Calculated properties

* one rhodium atom on an unsupported 1T-ZrS2 monolayer with two sulfur vacancies, one on each side, at the closest possible distance, where it lands: r2SCAN+rVV10 (remark: this method missed its lab check) atom–sheet distance, measured from the sheet's mid-plane 1.50 angstrom
* gaseous SiH(CF3), name: hydrido(trifluoromethyl)silicon: binary-encounter-Bethe (BEB) theory on Hartree-Fock orbitals with an ωB97M-V threshold (remark: not checked against measurements) maximum total electron-impact ionization cross section 7.53 Å², electron energy at the peak of the ionisation cross section 94 eV
* tetragonal HfO2 (P42/nmc) with Zr on 50% of cation sites in a layer-by-layer filling of adjacent cation planes normal to the polar phase's b axis, stress-free, Hf16Zr16O64 cell: r2SCAN+rVV10 cell volume per cation 33.26 Å^3
* indium gallium oxide (amorphous, 1 In per 5 Ga), O atom (bonded to 3 Ga; 3.54 Å from the defect) at interstitial H (charge +1; as a hydroxyl; nearest metals Ga at 2.3 Å, Ga at 2.6 Å, Ga at 2.6 Å, Ga at 2.7 Å and Ga at 2.9 Å): DFT-r2SCAN (remark: such values missed their lab check; a learned potential made the glass) C_Q (e²qQ/h) of ¹⁷O 5.44 MHz, asymmetry parameter of the nuclear quadrupole interaction 0.30
* Mo monomer on Ru(0001) with a quarter of the first-layer atoms replaced by Mg: transition-state theory on r2SCAN+rVV10 with PBEsol's prefactor (remark: not checked against measurements; the slab's magnetism may be an artefact; the added element's arrangement is assumed) hopping rate per path in the easiest direction at 25 °C 5.7e-29 s⁻¹, hopping rate per path in the easiest direction at 100 °C 9.3e-21 s⁻¹, hopping rate per path in the easiest direction at 250 °C 2.1e-11 s⁻¹, hopping rate per path in the easiest direction at 400 °C 3.3e-06 s⁻¹
* amorphous InGaZnO4 (a-InGaZnO4), O atom (bonded to 1 Ga and 2 Zn at 1.83 to 1.96 Å), defect-free, quenched sample 2: DFT-r2SCAN (remark: such values missed their lab check; a learned potential made the glass) C_Q (e²qQ/h) of ¹⁷O 5.11 MHz, asymmetry parameter of the nuclear quadrupole interaction 0.51
* rock-salt-structured MgO with Mg-site Be substitution (4 in 16 f.u.), one quasi-random cell, (001) film at -1% biaxial strain, space group P1: DFT-PBEsol (remark: not checked against measurements) energy of the strained cell relative to the stress-free cell 2.9 meV per formula unit, average in-plane stress σ_avg (> 0 for tension) -2.6 GPa
* NH3 on chlorinated m-HfO2(-111) with 2.3 on-top and 6.9 bridge-bonded Cl per nm², coverage 0.76 per nm², intact: RPA+rSE@PBEsol//r2SCAN+rVV10 (remark: not checked against measurements) binding energy to the surface (negative if bound) -0.73 eV
* aluminium arsenide (AlAs), Cu_{Al} center: r2SCAN with HSE06 band edges + a polaron self-interaction correction (remark: such peaks were too low in GaN; this method missed its lab check on levels) emission peak energy for radiative electron capture in charge state -1 0.49 eV
* N2H4 adsorbed on Mo(321): r2SCAN+rVV10//rev-vdW-DF2 (remark: the same calculation in rev-vdW-DF2 missed its lab check on binding energies) harmonic Gibbs free energy of adsorption at 10 Pa and 200 °C -0.79 eV, harmonic Gibbs free energy of adsorption at 10 Pa and 300 °C -0.54 eV, harmonic Gibbs free energy of adsorption at 10 Pa and 400 °C -0.29 eV
* α-cristobalite SiO2(101) with 4.9 single Si-OH groups per nm², etch step (*O)3SiF + FNO(g) → (*O)2SiF2 + *ONO (FNO breaking the Si-O back bond), 1.63 nm² cell: RPBE//r2SCAN+rVV10 (remark: r2SCAN+rVV10 missed its lab check on barriers; a lower path may exist) activation energy from the adsorbed state 1.19 eV, TS energy relative to separated reactants 1.06 eV, reverse activation barrier, E_a,rev -0.11 eV, overall activation barrier (maximum energy increase from any state to a subsequent one) 1.34 eV
* electron-induced loss of a singly charged chlorine cation from gas-phase Si(CF3)Cl2 leaving neutral Si(CF3)Cl and 2 free electrons: CCSD(T)//ωB97X-D3(BJ) (remark: not checked against measurements) thermochemical threshold at 0 K 16.06 eV
* 4H-SiC in P63mc, vanadium (V, which isn't a vacancy) on Si's site next to interstitial H, 4H polytype, charge +2, C3v symmetry: HSE06 at r2SCAN's lattice (remark: further local modes may be missing) hydrogen–carbon bond distance in the defect center 1.089 angstrom
* lithium interstitial in amorphous TiN, relaxed from the largest voids, mean over sites: RPBE on r2SCAN geometries (remark: not checked against measurements; a learned potential made the glass; the glass settled further at some sites) formation energy in the Li-rich limit (bulk Li reference) -0.43 eV
* ferroelectric LiNbO3 in R3c, Sn on Nb's site: r2SCAN with HSE06 band edges (remark: a further charge may be stable; this method missed its lab check) max. stable charge state q 3 e, lowest stable net charge -1 e
* a shorted capacitor of wurtzite AlN (0001) between Pt(110) electrodes, 8 cation planes thick, fcc Pt strained to fit the film, abrupt single-domain model: PBEsol on r2SCAN+rVV10 geometries (remark: the same calculation in HSE06 missed its lab check; an electrode reconstructed) Schottky barrier for electrons Φ_Bn (P away from the contact) 3.04 eV, conduction-band offset from the electrode Fermi level (P toward the interface) 2.90 eV, depth of the valence-band maximum below the electrode Fermi level (P away from the interface) 1.18 eV, p-type SBH (polarization into the interface) 1.31 eV
* gaseous MoSF4, name: tetrafluorosulfidomolybdenum: ωB97M-V//ωB97X-D3(BJ) (remark: not checked against measurements; unsure, as CCSD(T) disagrees) adiabatic ionization energy (rearranged cation) 10.82 eV
* CaRhSn2 in Cmcm, r2SCAN structure, axes a < c < b: LAK average carrier speed at the Fermi level 6.99 ×10⁵ m/s
* Al(CH3)I_ads → Al(CH3)_ads + I_ads on aluminum-terminated theta-phase CuAl2(001): rev-vdW-DF2 Al-I bond length in the transition state (breaking bond) 3.68 angstrom, ν_imag of the transition state (magnitude, slab frozen) 25 1/cm, E_ZPE(TS) − E_ZPE(IS) -0.02 eV
* the gas-phase dissociation HfCpCl3 → HfCl3 + Cp: r2SCAN-D4//ωB97X-D3(BJ) (remark: not checked against measurements) energy required to break the bond at T = 0 K 4.31 eV
* Ru2Al3 in I4/mmm, Os2Al3-type structure, in tension along [100], other stresses relaxed: DFT-r2SCAN volume change at 1% tensile strain 0.5 %, volume change at 2.5% tensile strain 1.1 %, volume change at 5% tensile strain 2.2 %, volume change at 7.5% tensile strain 3.4 %, volume change at 10% tensile strain 4.5 %, volume change at 12.5% tensile strain 5.5 %
* CoSi in P213, C on Si's site: RPBE + defect scattering theory (remark: not checked against measurements; only the initial slope, as a whole at.% may add far less; may not be converged with the cell's size) residual resistivity per atomic percent in the dilute limit 74.6 μΩ cm per at.%
* Rh(111) with 1.0 Cl per nm² on its terrace, etch step *Rh + *Cl → RhCl(g) (the Rh is an adatom, and takes Cl from the terrace), 0.99 nm² cell: r2SCAN+rVV10 (remark: not checked against measurements; its electronic state is in doubt; r2SCAN+rVV10's magnetism here may be an artefact) ΔE_r for forming the adsorbed products, before they desorb 0.02 eV
* a free-standing (111) film of 8 cation layers cut from polar orthorhombic (Pca21) ZrO2, polar axis c, in-plane lattice relaxed, with areas as cut, bare: one-shot HSE06 on r2SCAN+rVV10 orbitals and geometries (remark: not checked against measurements) energy of the parent bulk crystal relative to the bulk monoclinic (P21/c) phase 62.4 meV per cation